{"formula": "Pb₂SbNbO₆", "sg": "Pmm2", "xc": "r²SCAN", "remark": "doubtful", "hole effective mass (harmonic mean over directions) [mₑ]": 2.671}
{"formula": "Zn₂EuCSe", "sg": "P3m1", "case": "(0001)-plane biaxial strain: -1%", "xc": "GGA-PBE", "remark": "doubtful", "near-Fermi-level density of states (DOS, window half-width ≈ 0.2 eV) [states/eV per atom]": 0.332, "spin polarisation in the vicinity of the Fermi level [%]": 96.99}
{"formula": "BiYH₂O₄", "sg": "Pm", "xc": "GGA-PBE", "remark": "doubtful: it includes the strain energy of another functional's geometry", "formation energy per atom [eV atom⁻¹]": -1.87}
{"formula": "Cd₂TeSe", "sg": "Cm", "case": "uniaxial strain ∥ [010]: +3%", "xc": "GGA-PBEsol", "electron band mass [mₑ]": 0.04}